Computed values

DyPd2Sn (Fm-3m) by r2SCAN meta-GGA (remark: metallic, and in good metals electrons carry most of the heat) → Wiedemann–Franz electronic thermal conductivity at 300 K 8.5 W/(m K), B/G 5.09, P-wave velocity V_P 3.77 km s⁻¹, shear-wave speed c_s 1.49 km s⁻¹, v_m 1.69 km s⁻¹, characteristic Debye temperature Θ 188 K, minimum lattice contribution to the thermal conductivity 0.53 W/(m K)